DFT results

| Compound | Symmetry | System | Theory | Energy of substitution [eV] |
|---|---|---|---|---|
| W2SSeTe2 | P3m1 | Cl substituting for S, 1 in 4 | MACE-MPA-0+D3(BJ) (machine-learned potential) | 0.64 |
| trigonal V10Ge7 (vanadium germanide) | P-31m, no. 162 | Sb replacing Ge (12-fold site), site fraction 1/14 | GGA-PBEsol | 1.17 |